At the HSE level, the point defect N_i in α-quartz SiO2 (space group P3221) (ground-state configuration in each charge state) (remark: not checked against measurements) shows a lowest principal value of the elastic dipole (positive if it expands the crystal) (charge -1, Fermi level at the valence band top) of -11.7 eV, a middle principal value of the elastic dipole (positive if it expands the crystal) (charge -1, Fermi level at the valence band top) of 2.4 eV and a highest principal value of the elastic dipole (positive if it expands the crystal) (charge -1, Fermi level at the valence band top) of 3.1 eV.